Simulation summary

When tetragonal ordered Hf0.5Zr0.5Ag (P4mm) is calculated with r²SCAN, the computed band gap is 0.00 eV. When triclinic Cm3Os2O10 (P-1) is calculated with HSE06, the computed band gap is 0.92 eV. We ran HSE06 on NH4AgWS4 (I-4) and found that its computed band gap is 2.46 eV. When RuZnSn (I4/mmm) is calculated with HSE06, the computed band gap is 0.00 eV. We ran HSE06 on monoclinic Cs3LaTb2Te6 (C2/m) (remark: 4f levels left out) and found that its computed band gap is 2.00 eV. We ran HSE06 on triclinic Li8TaO6 (P-1) and found that its computed band gap is 1.72 eV. When Na2PbF6 (P-31m) is calculated with HSE06, the computed band gap is 5.65 eV. When orthorhombic LaVSe3 (Pnma) is calculated with HSE06, the computed band gap is 0.68 eV. We ran HSE06 on monoclinic Rb6UMo4O18 (C2/c) and found that its computed band gap is 4.50 eV. We ran HSE06 on PdNTe (P21/c) and found that its computed band gap is 0.00 eV. When TlVCl4 (I41/amd) is calculated with HSE06, the computed band gap is 3.23 eV. We ran HSE06 on orthorhombic MnIrO4 (Cmmm) and found that its computed band gap is 0.00 eV. We ran HSE06 on rhombohedral CuInS2 (copper indium sulfide) (R3m) and found that its computed band gap is 1.10 eV. As measured, CuInS2 (I-42d) has a band gap of 1.53 eV (bulk). We ran HSE06 on tetragonal Ag(BF4)F (P4/n) and found that its computed band gap is 2.84 eV. We ran r²SCAN on LaPd5Al2 (Immm) and found that its computed band gap is 0.00 eV. We ran HSE06 on orthorhombic NaCuTiO3 (Pnma) and found that its computed band gap is 2.94 eV.